## SiH$_{2}$Br$_{2}$ adsorbed on the Si-terminated HfSi(210) surface (b < c < a)
detailed balance with unit sticking on RPBE//rev-vdW-DF2 results
remark: the same calculation in rev-vdW-DF2 missed its lab check on binding energies; some starts fell apart, so it may be short-lived
base-10 logarithm of the desorption rate constant in s⁻¹ at 200 °C: 8.0
base-10 logarithm of the desorption rate constant in s⁻¹ at 300 °C: 9.5
base-10 logarithm of the desorption rate constant in s⁻¹ at 400 °C: 10.5

## diamond-cubic Ge in Fd-3m, Al on Ge's site, in its lowest form at each charge
r²SCAN results
relaxation volume in charge state -1 with the Fermi level at the valence band maximum: 2.3 Å³
relaxation volume ΔV$_{rel}$ of the -1 charge state, Fermi energy at the conduction band edge: -5.1 Å³
gradient of formation energy against tensile biaxial strain, (001) plane, charge -1, p-type limit (E$_{F}$ at VBM): -14 meV/%
dE_f/dε (uniaxial stress ∥ [110], tensile ε > 0, q = -1, E$_{F}$ = E$_{VBM}$): -7 meV/%

## bare Cu(111), reaction Hf(NMe2)4 → C8H23HfN4* + H* (by C-H scission; Hf(NMe2)4 = tetrakis(dimethylamido)hafnium) at a full inhibitor layer of pivalic acid (bound by tBuCOOH → C5H9O2* + ½ H2; 3.4 per nm²), 1.48 nm² cell
r²SCAN+rVV10 results
remark: not checked against measurements; the inhibitors move aside, over an unknown barrier
energy of the transition state with respect to the separated reactants: 0.92 eV
activation energy from the adsorbed state: 1.54 eV

## tetragonal ordered Ge$_{0.25}$Si$_{0.75}$ in #115, H at the Ge position (H$_{Ge}$), atomically ordered alloy
DD-RSH-CAM results
remark: may be too deep; this method missed its lab check
(0/-1) defect level above the top of the valence band: 0.56 eV
(0/-1) defect level below the bottom of the conduction band: 0.33 eV